At the mBEEF level, Ti3V3C4 [#156] shows a net spin moment of 0.11 μB per atom.
According to r²SCAN+D3(BJ), C4H8N2O2Te [#2] has a formation energy of -0.12 eV per atom.
According to r²SCAN, Sc2TeN [P4/mmm] has a formation energy of -0.76 eV per atom.
At the r²SCAN+D3(BJ)-ATM level, PdAu6In [I4/mmm] shows a density of electronic states g(E) within roughly 0.2 eV on either side of the Fermi level of 0.282 states/eV per atom.
At the mBJ level, Na3Sc3Ga2N6 [P-6] (-0.8% biaxial strain in the (0001) plane) shows a theoretical lowest direct bandgap of 0.956 eV.
At the r²SCAN level, TiMoCo6 [Fm-3m] shows a ρ_calc of 9.269 g/cm3, a ⟨dNN⟩ of 2.507 angstrom, a cell length a of 7.090 angstrom and a Mo-site bond length averaged over the 12 nearest neighbours of 2.507 angstrom.
According to GFN1-xTB (tight binding), Ge4Si5C3 [#156] (+0.8% equibiaxial strain in (0001)) has a density of electronic states g(E) within roughly 0.4 eV on either side of the Fermi level of 0.130 states/eV per atom, a total energy per atom referenced to zero strain of 1.189 meV/atom and an average in-plane normal stress (+ tensile, − compressive) of 1.424 GPa.
According to MEAM (force field), VPt3 [#59] has a bulk modulus of 281 GPa.
At the GAM level, Ti4TaCrGe4 [P3m1] shows a density of electronic states g(E) within roughly 0.2 eV on either side of the Fermi level of 0.670 states/eV per atom, a degree of spin polarisation around EF of -7.03 % and a maximum site-projected spin moment of 2.625 Bohr magnetons.
According to PET-OMat-S (machine-learned potential), CoRhAs2 [#11] has an atomic volume of 14.7 Å³/atom.
At the mBEEF level, Au2BiScSe4 [#38] shows an absorption edge at α = 10 μm⁻¹ of 1.478 eV, a reflectance at 589 nm of 40.70 %, a real part of the complex refractive index at 589 nm of 3.933, an imaginary part of the refractive index at 589 nm of 1.482, a real part of the complex refractive index at 193 nm of 1.614 and an imaginary part of the refractive index at 193 nm of 1.505.
According to evGW@r²SCAN, CdIn2GeP4 [I-42m] has a theoretical lowest direct bandgap of 1.660 eV.
According to DFT-LDA, RbBrCl2 [#166] (remark: doubtful: it includes the strain energy of another functional's geometry) has a formation energy of -1.29 eV per atom. Experiment gives RbBrCl2 (phase not stated) a formation enthalpy of -116.2 kcal/mol (298 K).
At the DFT-LDA level, C10Cl4N4S4 [#14] (remark: doubtful: it includes the strain energy of another functional's geometry) shows a formation energy of 0.04 eV per atom.
According to optB86b-vdW, ZrZnPbAl [Pmmm] (-1.6% biaxial strain in the (001) plane) (remark: doubtful) has a mean Fermi speed of 5.697 10⁵ m/s.
At the optB88-vdW level, TaAlN [#129] shows a theoretical band gap of 0.00 eV.